rhombohedral Sn$_3$SSe$_5$ (space group R3, No. 146), isolated sheet, 2-layer slab by RPBE+D3 (remark: doubtful) -> ionization potential 6.20 eV
monoclinic HfZr$_2$TiSe$_8$ (hafnium zirconium titanium selenide) (space group P2/m, No. 10), isolated sheet, 2-layer slab by optB88-vdW -> ionization potential 5.65 eV
trigonal MgZnO$_2$ (magnesium zinc oxide) (space group P3m1, No. 156), (11-20) slab, 9.8 Å thick film by PBEsol -> ionization potential 5.76 eV
orthorhombic Bi2Se3 (space group Pnma), sheet, 1 layer by rVV10 -> ionization potential 5.77 eV
tetragonal lithium calcium silicate (space group I-42m, No. 121), (100) slab, 12.6 Å thick film by HSE06@PBE -> ionization potential 8.21 eV
NaCl-type rubidium hydride, (110) slab, 12.6 Å thick film by PBE+D3(BJ) -> ionization potential 3.16 eV
fluorite calcium fluoride, (111) slab, 6.3 Å thick film by PBE -> ionization potential 8.02 eV [lab value: CaF2 (Fm-3m): ionisation energy = 11.96 eV (printed as work function, counted from valence band top)]
monoclinic hafnium titanate (space group C2/m, No. 12), (100) slab, 15.2 Å thick film by WC -> ionization potential 5.75 eV
Ga8Se5Te3, sheet by r2SCAN (remark: doubtful) -> ionization potential 5.74 eV
HfSn$_2$S$_4$Se$_2$, neutral V$_{Sn}$ (next to 3 S and 3 Se) in a sheet, supercell of 27 atoms by PBE (remark: doubtful) -> ionization potential 5.98 eV
tetragonal ScGaAlN$_3$ (scandium gallium aluminum nitride) (space group I4mm, No. 107), (110) slab, 6.5 Å thick film by PBE -> ionization potential 4.11 eV
AgGaO2 (space group P3m1), (11-20) surface, 6.4 Å film by WC (remark: doubtful: the cells may differ in a second way, such as a distortion that only some of them made, so their differences needn't come from the stated change) -> ionization potential 6.23 eV
monoclinic Cd$_3$HgS$_2$Se$_2$ (space group Cm, No. 8), (010) slab, 10.8 Å thick film by PBE+D3 -> ionization potential 5.71 eV
CuPt-ordered InAlP$_2$, (11-20) slab, 8.0 Å thick film by LDA -> ionization potential 5.72 eV
monoclinic indium monosulfide (space group C2/m, No. 12), isolated sheet, 3-layer slab by PBEsol+D3(BJ) -> ionization potential 5.76 eV
orthorhombic MgCdF$_4$ (magnesium cadmium fluoride) (space group Cmmm, No. 65), (100) slab, 10.4 Å thick film by PBEsol -> ionization potential 8.12 eV
monoclinic Sc$_2$InAlN$_4$ (scandium indium aluminum nitride) (space group C2/m, No. 12), (010) slab, 7.9 Å thick film by PBEsol -> ionization potential 3.90 eV
monoclinic ZrSnS$_4$ (zirconium tin sulfide) (space group P2/m, No. 10), isolated sheet, 5-layer slab by B3LYP -> ionization potential 7.28 eV
orthorhombic InGa$_2$P$_2$As (space group Imm2, No. 44), (010) slab, 8.0 Å thick film by PBEsol+D3(BJ) -> ionization potential 4.97 eV
gallium(II) selenide, isolated sheet by PBE -> ionization potential 5.80 eV
beta-GaAlO$_3$, (100) slab, 17.9 Å thick film by LDA -> ionization potential 7.43 eV
SnGeO4 (space group Cmmm), (010) surface, 6.6 Å film by HSE06@PBE -> ionization potential 9.05 eV
Mo$_2$S$_3$Se, isolated sheet by RPBE (remark: doubtful) -> ionization potential 5.87 eV
monoclinic HZO (space group P2$_1$/c, No. 14), (010) slab, 9.7 Å thick film by HSE06@PBE -> ionization potential 8.88 eV